{"formula": "LaAlSi", "sg": "#109", "case": "(112) slab", "xc": "DFT-r2SCAN", "remark": "on the Si side of (112), nearest to Al and Si", "energy of H2's fragments side by side in r2SCAN [eV]": -0.74}
{"formula": "Th5InAs4", "sg": "R-3m", "case": "(10-110) surface", "xc": "DFT-r2SCAN", "remark": "on (1 0 −1 10), next to In and Th", "energy of H2's fragments side by side in r2SCAN [eV]": -0.96}
{"formula": "RaNiC2", "sg": "#129", "case": "(100) slab", "xc": "DFT-r2SCAN", "remark": "on (100), next to Ni", "energy of H2's fragments side by side in r2SCAN [eV]": -0.63}
{"formula": "Na5InO4", "sg": "Pmmn", "case": "(101) surface", "xc": "DFT-r2SCAN", "remark": "on (101), next to Na and O", "energy of H2's fragments side by side in r2SCAN [eV]": -1.18}
{"formula": "ZrPtSn", "sg": "F-43m", "case": "(100) surface", "xc": "DFT-r2SCAN", "remark": "on (100), next to Pt", "energy of H2's fragments side by side in r2SCAN [eV]": -0.84}
{"formula": "Rh7CuGe8", "sg": "#6", "case": "(011) slab", "xc": "DFT-r2SCAN", "remark": "on the first side of (011), next to Cu and Rh", "energy of H2's fragments side by side in r2SCAN [eV]": -0.26}
{"formula": "HoGa2", "sg": "#74", "case": "(112) slab", "xc": "DFT-r2SCAN", "remark": "on (112), next to Ga and Ho", "energy of H2's fragments side by side in r2SCAN [eV]": -0.37}
{"formula": "MnTi2O4", "sg": "#58", "case": "(021) slab", "xc": "DFT-r2SCAN", "remark": "on (021), next to Mn", "energy of H2's fragments side by side in r2SCAN [eV]": -0.42}